formula; space group; system; method; remark; O 1s binding energy shift with respect to the corresponding site in the pristine bulk [eV]; O 1s BE shift referenced to the mean over O sites in the pristine host [eV]
monoclinic InGaZnO4 (IGZO); #10; Al-vacancy pair (Al(Ga)–Vac(Ga)), Ga and Zn ordered in rows, charge -3, atom: O with 1 Al at 1.73 Å and 2 Zn at 1.88 to 2.01 Å, 1.7 Å from the defect; HSE06 ΔSCF on r2SCAN geometries; such values missed their lab check; -2.30; -2.03